{"compound": "Si", "system": "substitutional Cd atom, charge 0, spin 1, about C3v symmetry, nucleus: Si with 4 Si at 2.36 Å, 5.84 Å from the atom with the most spin, mean of 6 alike", "method": "DD-PBE0 on HSE06 geometries", "remark": "the ground state is unsure; the isotropic part lacks core polarization", "²⁹Si isotropic hf coupling (Axx + Ayy + Azz)/3 [MHz]": -2.81, "²⁹Si anisotropic HFCC A_aniso (A∥ = A_iso + 2A_aniso) [MHz]": -1.16}
{"compound": "Nb at the Mo(110)/TiN(111) coincidence interface with N-terminated TiN", "system": "A = 0.98 nm² per solute, coincidence lattice of 14:13 surface meshes, azimuthal rotation 0.8°, TiN strained by 0.2% and -2.7%", "method": "RPBE", "remark": "the same calculation in r2SCAN missed its lab check; an idealized interface, with no sites tried inside the TiN; the fracture surfaces are metastable", "Rice-Wang strengthening energy per solute atom (positive = strengthening, negative = embrittling), solute remaining on the Mo surface [eV]": 0.44}
{"compound": "amorphous InGaZnO4 with a low mass density of 4.75 g cm⁻³", "system": "O atom (neighbours Zn at 1.85 Å (which has 3 O), In at 2.08 Å (6 O), In at 2.12 Å (5 O); 2.79 Å from the defect) at interstitial H (charge 0; as H on metal; nearest metals Zn at 1.7 Å, Ga at 2.0 Å, Zn at 3.3 Å, Zn at 3.7 Å and In at 3.7 Å)", "method": "LAK on r2SCAN geometries", "remark": "a learned potential made the glass; the structure isn't a minimum in HSE06; this form is never the stable one in HSE06", "site-projected s spin magnetisation (PAW sphere) [electrons]": 0.003, "p-projected spin density integrated over the atomic PAW sphere [electrons]": 0.107}
{"compound": "bare Ru(0001)", "system": "reaction [CH2O3S]H* + RuO4 → [CH2O3S]ORuO2(OH)* at a full inhibitor layer of methanesulfonic acid (bound by MeSO3H → CH3SO3* + ½ H2; 5.7 per nm²), 1.57 nm² cell, gas at 10 Pa", "method": "transition-state theory on optB88-vdW//r2SCAN+rVV10", "remark": "not checked against measurements; each molecule is taken to wait as the bound ion; the adsorbed precursor is ionized, so this holds only at about one per cell; with estimated vibrations", "Arrhenius Ea of the reaction from the adsorbed state at 250 °C [eV]": 1.42, "log10 of the rate constant from the adsorbed state in s⁻¹ at 250 °C": -2.3}